PBEsol predicts that the band of the C-H stretch of CH bonded to two C and O (one mode per cell) at the reacting site after the step O-SiMe3* + AlMe2(OiPr) → O-AlMe(OiPr)* + SiMe4 (earlier: SiMe3(NMe2) binds at O-H and loses NMe2 as HNMe2) on α-cristobalite SiO2(101) with 4.9 single silanols per nm² (1.6 nm² cell) (remark: not checked against measurements; the product may have lower forms; rough, from few k-points) has a sum of the two in-plane components of the infrared intensity per cell of 13 km/mol.
rev-vdW-DF2 gives the band of the Si-O stretch of OH bonded to Si (mixed with the bend of OH bonded to Ga and In; bend of OH bonded to two Zn; one mode per cell) at the reacting site after the step O-SiH3* + H2O → O-SiH2(OH)* + H2 (earlier: SiH3(NiPr2) binds at O-H and loses NiPr2 as HNiPr2) on amorphous InGaZnO4 with 6.9 OH per nm² (1.2 nm² cell) (remark: not checked against measurements; one small patch, and a learned potential made the glass; the product may have lower forms) a per-cell infrared absorption intensity for light polarized normal to the surface of 9.9 km/mol.
PBEsol predicts that the band of the wag of CH2 bonded to two C (mixed with the bend of CH bonded to two C and Ru; C-C stretch of CH bonded to two C and Ru; one mode per cell) at the reacting site after the step N-H* + Ru(EtCp)(dmpd) → N-Ru(EtCp)* + Hdmpd (dmpd = 2,4-dimethylpentadienyl) on β-phase Si3N4 (0001) surface with areal densities of 6.0 NH2/nm² and 6.0 NH/nm² (1.5 nm² cell) (remark: not checked against measurements; the product may have lower forms) has a per-cell infrared absorption intensity for light polarized normal to the surface of 5.9 km/mol.
PBEsol predicts that the band of the torsion of OH bonded to Hf (mixed with the Hf-O stretch of OH bonded to Hf; one mode per cell) at the reacting site before the step O-H* + GaEt3 → O-GaEt2* + C2H6 on (-111) facet of monoclinic HfO2 hydroxylated to 2.3 terminal and 2.3 bridging OH sites per nm² (1.3 nm² cell) (remark: not checked against measurements) has a per-cell infrared absorption intensity for light polarized normal to the surface of 39 km/mol.
PBEsol predicts that the band of the O-H stretch of OH bonded to Si (one mode per cell) at the reacting site after the step H2O(g) → OH* + H* (at two bonded surface atoms (bare Si and bare Si)) on otherwise H-covered Si(110) (1.3 nm² cell) (remark: not checked against measurements; the product may have lower forms) has a per-cell infrared absorption intensity for light polarized normal to the surface of 0.0 km/mol.
rev-vdW-DF2 predicts that the band of the wag of CH2 bonded to two C (one mode per cell) at the reacting site after the step Ru(chd)(CO)3 → Ru(chd)(CO)2* + CO (chd = 1,3-cyclohexadiene) on hydroxylated α-Al2O3(0001) (15.3 bridging OH/nm²) (1.4 nm² cell) (remark: not checked against measurements; the product may have lower forms) has a per-cell infrared absorption intensity for light polarized normal to the surface of 0.3 km/mol.